DFT results

polar orthorhombic (Pca21) HfO2 with Zn on 9.38% of the cation sites and compensating vacancies on 4.69% of the O sites, stress-free, one quasi-random Hf29Zn3O61 cell, uniform polarization reversal through the tetragonal structure / HSE06 on r2SCAN+rVV10 geometries (remark: not checked against measurements; the tetragonal structure is distorted; the reversed state isn't stable) / energy barrier to attain the tetragonal phase: 15.9 meV per formula unit
clean (0001) surface of ruthenium, C atom (bonded to 3 H and Si; one of 3 alike) of intact adsorbed trimethyl(pyrrolidino)silane, surface concentration Γ = 0.99 nm⁻² / r2SCAN ΔSCF on r2SCAN+rVV10 geometries (remark: its lab check passed, but had no case like this; the hole is probably overscreened in this small cell; a charge-transfer final state, so the main line may lie higher) / C 1s core-level binding energy relative to E_F (calibrated against one experimental peak): 285.13 eV